DFT results

According to PBEsol ΔSCF on r2SCAN+rVV10 geometries, a surface Zn atom (bonded to 4 O; 1.1 Å below the adsorbate-free surface's top heavy atom) beside intact adsorbed WF6 on a-InGaZnO4 with OH coverage of 6.9 nm⁻² (adsorbate coverage of 0.86 per nm²) (remark: its lab check passed, but had no case like this; one small patch, and a learned potential made the glass; the surface is metastable, as it has a lower form; a bond of the surface opens) has a Zn 2p3/2 BE shift from the substrate signal of 1.01 eV.